Computed values

1. HF2⁻-induced splitting of the Si–N bond of the water-solvated silicon nitride cluster SiF3-NHSiH3, 6 extra explicit H2O, [etchant] = 1 M, associative pathway: ωB97M-V/C-PCM//B3LYP-D4 (remark: this method missed its lab check; rough, as its top isn't a saddle; ωB97M-V's Si-N barriers are far below those from measured etch rates) Gibbs energy barrier at 25 °C (largest rise from the reactants or any minimum reached first) 42.7 kJ/mol, log10 of the Eyring rate per bond in s⁻¹ (25 °C, 1 mol/L of etchant) 5.3
2. aqueous Ge–O cleavage of Ge(OH)3-OH by the HF/H3O⁺ pair, 3 additional explicit water molecules, 1 M preassociated etchant, associative pathway: ωB97M-V/C-PCM//B3LYP-D4 (remark: this method missed its lab check) Gibbs energy barrier at 25 °C (largest rise from the reactants or any minimum reached first) 34.6 kJ/mol, log10 of the Eyring rate per bond in s⁻¹ (25 °C, 1 mol/L of preassociated etchant) 6.7
3. the aqueous cleavage of the Si-F bond of Si(OH)3-F by acid hydrolysis with H3O⁺, 4 further explicit waters, etchant at 1 mol/L, an alternative to the lowest path found, associative path: LC-ωPBE-D3(BJ)/SMD//B3LYP-D4 (remark: this method missed its lab check; probably too high, as the hydronium must stay beside the bond) Gibbs energy barrier at 25 °C (largest rise from the reactants or any minimum reached first) 91.0 kJ/mol
4. the aqueous cleavage of the Hf-N bond of Hf(OH)3-NH2 (a cluster model of the oxidised surface of a nitride of Hf) by acid hydrolysis with H3O⁺, 3 further explicit waters, etchant at 1 mol/L, hydrolysis: ωB97M-V/C-PCM//B3LYP-D4 (remark: this method missed its lab check; the metal has fewer neighbors than in many solids, so may react far more easily than its film; the metal may hold too few waters; ωB97M-V's barriers on metals are below measured ones) Gibbs energy barrier at 25 °C (largest rise from the reactants or any minimum reached first) 49.3 kJ/mol, log10 of the Eyring rate per bond in s⁻¹ (25 °C, 1 mol/L of etchant) 4.2
5. aqueous oxidation of the Si-H bond of Si-H on the dimer of a nine-atom cage cut from Si(100) and capped with H (a cluster model of silicon) by H2SO5, +3 explicit H2O, [preassociated etchant] = 1 M, one-step oxidation: LC-ωPBE-D3(BJ)/SMD//B3LYP-D4 (remark: this method missed its lab check; B3LYP-D4 and ωB97M-V disagree, so the saddle may be misplaced) Gibbs energy barrier at 25 °C (largest rise from the reactants or any minimum reached first) 151.8 kJ/mol, log10 of the Eyring rate per bond in s⁻¹ (25 °C, 1 mol/L of preassociated etchant) -13.8
6. aqueous-phase scission of the yttrium–oxygen bond in Y(OH)F(H2O)-OY(OH)2(H2O) (a molecular model for Y2O3) by HCl, explicit solvation by 3 further H2O, 1 mol/L etchant with its constituents already together, a pathway other than the lowest identified, initiated by coordination of the new group to the metal: r2SCAN-D4/SMD//B3LYP-D4 (remark: this method missed its lab check; the metal has fewer neighbors than in many solids, so may react far more easily than its film; the metal may hold too few waters; ωB97M-V's barriers on metals are below measured ones; forms with a further bridge, which can be much lower, were left out) Gibbs energy barrier at 25 °C (largest rise from the reactants or any minimum reached first) 53.6 kJ/mol
7. the aqueous oxidation of the Ge-H bond of GeH(SiH3)F-H (a cluster model of SiGe) by H2O2, 3 further explicit waters, etchant at 1 mol/L, an alternative to the lowest path found, one-step oxidation: LC-ωPBE-D3(BJ)/SMD//B3LYP-D4 (remark: this method missed its lab check; ωB97M-V's barriers for Ge and SiGe are far above those from measured etch rates) Gibbs energy barrier at 25 °C (largest rise from the reactants or any minimum reached first) 165.2 kJ/mol
8. aqueous Si–H bond cleavage in SiH3-H by H2O with the assistance of NH3, microsolvated by 3 extra waters, 1 mol/L etchant, associative route, not the most favorable path found: PBE0-D3(BJ)/SMD//B3LYP-D4 (remark: this method missed its lab check) Gibbs energy barrier at 25 °C (largest rise from the reactants or any minimum reached first) 81.7 kJ/mol
9. aqueous oxidation of the Si-H bond of Si(OH)3-H by peracetic acid with HF, 3 additional explicit water molecules, 1 M preassociated etchant, stepwise oxidation: ωB97M-V/SMD//B3LYP-D4 (remark: this method missed its lab check) Gibbs energy barrier at 25 °C (largest rise from the reactants or any minimum reached first) 103.3 kJ/mol, log10 of the Eyring rate per bond in s⁻¹ (25 °C, 1 mol/L of preassociated etchant) -5.3
10. aqueous-phase scission of the silicon–germanium bond in SiF3-Ge(SiH3)3 (a molecular model for SiGe) by HF, microsolvated by 3 extra waters, 1 mol/L etchant, associative route, not the most favorable path found: r2SCAN-D4/SMD//B3LYP-D4 (remark: this method missed its lab check; ωB97M-V's barriers for Ge and SiGe are far above those from measured etch rates) Gibbs energy barrier at 25 °C (largest rise from the reactants or any minimum reached first) 65.2 kJ/mol
11. Si-N bond breaking by HF2⁻(aq) in SiBN modeled as a SiF3-NHBH2 cluster, 3 extra explicit H2O, [etchant] = 1 M, associative pathway: PBE0-D3(BJ)/SMD//B3LYP-D4 (remark: this method missed its lab check; ωB97M-V's Si-N barriers are far below those from measured etch rates) Gibbs energy barrier at 25 °C (largest rise from the reactants or any minimum reached first) 50.9 kJ/mol, log10 of the Eyring rate per bond in s⁻¹ (25 °C, 1 mol/L of etchant) 3.9
12. oxidative attack of H2O2 on the Ga–As bond of the Ga(OH)2(H2O)–AsH2 cluster model of GaAs in water, 3 extra explicit H2O, [etchant] = 1 M, one-step oxidation, not the lowest path found: PBE0-D3(BJ)/SMD//B3LYP-D4 (remark: this method missed its lab check; the metal has fewer neighbors than in many solids, so may react far more easily than its film; the metal may hold too few waters; ωB97M-V's barriers on metals are below measured ones) Gibbs energy barrier at 25 °C (largest rise from the reactants or any minimum reached first) 105.7 kJ/mol
13. Ge-Si bond breaking by OH⁻(aq) in SiGe modeled as a Ge(SiH3)(OH)2-SiH3 cluster, 6 extra explicit H2O, [etchant] = 1 M, associative pathway: r2SCAN-D4/SMD//B3LYP-D4 (remark: this method missed its lab check; ωB97M-V's barriers for Ge and SiGe are far above those from measured etch rates) Gibbs energy barrier at 25 °C (largest rise from the reactants or any minimum reached first) 78.0 kJ/mol, log10 of the Eyring rate per bond in s⁻¹ (25 °C, 1 mol/L of etchant) -0.9
14. the aqueous cleavage of the Si-N bond of Si(OH)3-NHSiH3 (a cluster model of silicon nitride) by OH⁻, 2 further explicit waters, etchant at 1 mol/L, associative path: r2SCAN-D4/SMD//B3LYP-D4 (remark: this method missed its lab check; ωB97M-V's Si-N barriers are far below those from measured etch rates) Gibbs energy barrier at 25 °C (largest rise from the reactants or any minimum reached first) 51.1 kJ/mol, log10 of the Eyring rate per bond in s⁻¹ (25 °C, 1 mol/L of etchant) 3.8
15. Si-O bond breaking by H2F3⁻(aq) in SiO2 modeled as a Si(OH)F2-OSi(OH)3 cluster, 3 extra explicit H2O, [etchant] = 1 M, associative pathway: r2SCAN-D4/SMD//B3LYP-D4 (remark: this method missed its lab check) Gibbs energy barrier at 25 °C (largest rise from the reactants or any minimum reached first) 24.7 kJ/mol, log10 of the Eyring rate per bond in s⁻¹ (25 °C, 1 mol/L of etchant) 8.5
16. aqueous-phase scission of the vanadium–oxygen bond in VO(OH)2-OVO(OH)2 (a molecular model for V2O5) by HF, 3 added explicit waters, c(etchant) = 1 mol/L, via initial addition of the new group to the metal: ωB97M-V/SMD//B3LYP-D4 (remark: this method missed its lab check; the metal has fewer neighbors than in many solids, so may react far more easily than its film; the metal may hold too few waters; ωB97M-V's barriers on metals are below measured ones; forms with a further bridge, which can be much lower, were left out) Gibbs energy barrier at 25 °C (largest rise from the reactants or any minimum reached first) 43.8 kJ/mol, log10 of the Eyring rate per bond in s⁻¹ (25 °C, 1 mol/L of etchant) 5.1
17. water-induced Si–Ge bond scission in aqueous Si(GeH3)(SiH3)(OH)-GeH3 (a molecular model of SiGe), pure water, 3 explicit water molecules added, direct reaction, no adduct formed: ωB97M-V/C-PCM//B3LYP-D4 (remark: this method missed its lab check; ωB97M-V's barriers for Ge and SiGe are far above those from measured etch rates) Gibbs energy barrier at 25 °C (largest rise from the reactants or any minimum reached first) 96.9 kJ/mol, log10 of the Eyring rate per bond in s⁻¹ (25 °C, in pure water) -4.2
18. aqueous Si–H bond cleavage in Si(OH)3-H by H2O with the assistance of H3PO4, 3 extra explicit H2O, [etchant] = 1 M, associative pathway: LC-ωPBE-D3(BJ)/SMD//B3LYP-D4 (remark: this method missed its lab check) Gibbs energy barrier at 25 °C (largest rise from the reactants or any minimum reached first) 100.6 kJ/mol, log10 of the Eyring rate per bond in s⁻¹ (25 °C, 1 mol/L of etchant) -4.8
19. silicon nitride Si-N scission by OH⁻ with N(CH3)4⁺ (aqueous, cluster model Si(NHSiH3)(OH)2-NHSiH3), 3 additional explicit water molecules, 1 M preassociated etchant, associative pathway: ωB97M-V/SMD//B3LYP-D4 (remark: this method missed its lab check; ωB97M-V's Si-N barriers are far below those from measured etch rates) Gibbs energy barrier at 25 °C (largest rise from the reactants or any minimum reached first) 58.5 kJ/mol, log10 of the Eyring rate per bond in s⁻¹ (25 °C, 1 mol/L of preassociated etchant) 2.6
20. aqueous-phase H3PO4 attack cleaving the Ti–N linkage of the TiF3-NHTi(OH)3 cluster representing an oxidized titanium nitride surface, 3 added explicit waters, c(etchant) = 1 mol/L, via initial addition of the new group to the metal: PBE0-D3(BJ)/SMD//B3LYP-D4 (remark: this method missed its lab check; rough, as its top isn't a saddle; the metal has fewer neighbors than in many solids, so may react far more easily than its film; the metal may hold too few waters; ωB97M-V's barriers on metals are below measured ones; forms with a further bridge, which can be much lower, were left out) Gibbs energy barrier at 25 °C (largest rise from the reactants or any minimum reached first) 37.7 kJ/mol, log10 of the Eyring rate per bond in s⁻¹ (25 °C, 1 mol/L of etchant) 6.2
21. silicon nitride Si-N scission by HF2⁻ with NH4⁺ (aqueous, cluster model Si(NH2)2(OH)-NH2), 3 additional explicit water molecules, 1 M preassociated etchant, associative pathway: ωB97M-V/C-PCM//B3LYP-D4 (remark: this method missed its lab check; ωB97M-V's Si-N barriers are far below those from measured etch rates) Gibbs energy barrier at 25 °C (largest rise from the reactants or any minimum reached first, even off the path) 26.9 kJ/mol, log10 of the Eyring rate per bond in s⁻¹ (25 °C, 1 mol/L of preassociated etchant) 8.1
22. the aqueous cleavage of the Si-O bond of Si(OH)3-OC2H5 (a cluster model of deposited SiO2) by HF, 3 further explicit waters, etchant at 1 mol/L, an alternative to the lowest path found, associative path: PBE0-D3(BJ)/SMD//B3LYP-D4 (remark: this method missed its lab check) Gibbs energy barrier at 25 °C (largest rise from the reactants or any minimum reached first) 67.9 kJ/mol
23. aqueous cleavage of the Si-O bond of Si(OH)F2-OH by HO2⁻ (keeping its O-O bond), 3 extra explicit H2O, [etchant] = 1 M, associative pathway: DLPNO-CCSD(T)/CBS//B3LYP-D4 plus ωB97M-V/SMD solvation (remark: this method missed its lab check) Gibbs energy barrier at 25 °C (largest rise from the reactants or any minimum reached first, even off the path) 94.2 kJ/mol, log10 of the Eyring rate per bond in s⁻¹ (25 °C, 1 mol/L of etchant) -3.7
24. Si–Si bond rupture on H₂O attack in aqueous medium (silicon represented by the cluster SiH2(SiH3)–SiH3), direct path (no adduct), 1 extra explicit water, pure water: r2SCAN-D4/SMD//B3LYP-D4 (remark: this method missed its lab check) Gibbs energy barrier at 25 °C (largest rise from the reactants or any minimum reached first) 154.2 kJ/mol, log10 of the Eyring rate per bond in s⁻¹ (25 °C, in pure water) -14.2